DFT results

compound  case  theory  remark  shortest adsorbate–surface N–Au distance [Å]
NH2 adsorption complex on clean Au(111)  0.86 intact molecules per nm²  RPBE  the real surface's reconstruction is left out  2.20